With CCSD(T)//ωB97X-D3(BJ), we obtain for gaseous NF2Cl (name: chlorodifluoroamine) (remark: not checked against measurements) an adiabatic ionization energy of 11.33 eV, an adiabatic electron affinity (the anion is in loosely held pieces) of 2.23 eV and an anion vertical detachment energy (the anion is in loosely held pieces) of 3.64 eV.

With ωB97M-V//ωB97X-D3(BJ), we obtain for gaseous SiMe(SiMe3) (name: methyl(trimethylsilyl)silicon) (remark: not checked against measurements) an adiabatic ionization energy of 6.97 eV.